delafossite ScCuO2 [R-3m, rhombohedral], +1.5% equibiaxial strain in (11-20) | PBEsol (remark: without LO-TO splitting) | highest optical phonon frequency at Γ: 665 cm-1
Y2Sc2AlN5 [R3m] | PBEsol (remark: without LO-TO splitting) | highest optical phonon frequency at Γ: 640 cm-1